First-principles data

Cu2SiSe3 (Imm2); PBEsol (remark: without LO-TO splitting); maximum zone-center phonon frequency (no LO-TO splitting) 414 cm⁻¹
Pt4TeS3Se4 (Cm); r2SCAN+D3(BJ); mean separation ⟨d⟩ between sulfur and its 3 closest neighbors 2.418 angstrom; mean separation ⟨d⟩ between tellurium and its 3 closest neighbors 2.623 angstrom
GaLiSeS (I2₁2₁2₁); PBEsol; v_L (polycrystal) 4.322 km s⁻¹; shear sound speed (polycrystalline) 2.308 km s⁻¹; Debye temperature from elastic constants 277.1 K
copper gallium chloride (CuGaCl₄) (I4̄), +1% (001) biaxial strain; r2SCAN; computed E_g (direct) 2.442 eV
SrLiBi (I41md); PET-OMat-S (machine-learned potential) (remark: without LO-TO splitting); maximum zone-center phonon frequency (no LO-TO splitting) 366 cm⁻¹
LuLiC₂O₆ (R3̄), uniaxially strained by +0.8% along [0001]; PBEsol; strain energy E_s 0.160 meV per atom; uniaxial tensile stress (negative in compression) 0.616 GPa
GeSiO4 (P2221); AM05; computed energy gap 4.6 eV
Sr2SiF8 (C2/m), +3% uniaxial strain along [001], other dimensions held; HSE06; wavenumber of the lowest-lying optical phonon at the Brillouin zone centre (negative if imaginary) 82.69 cm⁻¹
CaPdCuP2 (I-4m2); SG4; computed energy gap 0.0 eV
Ge₇Si (Cm); SevenNet-0 (machine-learned potential); volume 23 A^3/atom
silver oxide (Ag₂O₃) (Fdd2); PBEsol (remark: without LO-TO splitting); maximum zone-center phonon frequency (no LO-TO splitting) 579 cm⁻¹
Ba-Cu-Sn compound BaCuSn (Imm2), with the lattice vectors of BaAgSn; r2SCAN; computed energy gap 0.0 eV
YGaN2 (P-4m2); PBEsol on HSE06 bands + spin-orbit coupling; c-axis component of the electron mobility tensor at 300 K 649.9 cm²/(V s); directionally averaged hole mobility at 300 K 43.53 cm²/(V s); in-plane (ab) hole mobility at 300 K 32.26 cm²/(V s); out-of-plane (c-axis) hole mobility at 300 K 66.06 cm²/(V s); μ_h along the stress axis at 300 K 32.26 cm²/(V s); mean hole mobility transverse to the applied stress at 300 K 49.16 cm²/(V s)
Hg₃CdS₃Se (R3m); SevenNet-0 (machine-learned potential); Hill shear modulus 12.20 GPa; aggregate Young's modulus Y (VRH) 33.68 GPa; C11 67.33 GPa; C12 38.30 GPa; C13 34.28 GPa; C33 72.23 GPa
zinc scandium aluminum sulfide (Zn₃ScAlS₆) (R3m); GAM (remark: doubtful: the gap is so narrow that the bands may be inverted); CBM effective mass 0.74 m_e
Ba2ZrMnO6 (Fm-3m); vdW-DF (remark: not the ground state; doubtful: it includes the strain energy of another functional's geometry); ΔE_f -3.0 eV per atom